## trigonal Ag$_{2}$MnSe$_{2}$ (silver manganese selenide) (P$\bar{3}$m1)
r2SCAN+rVV10 results
shear modulus μ: 18 GPa
elastic modulus (E): 51 GPa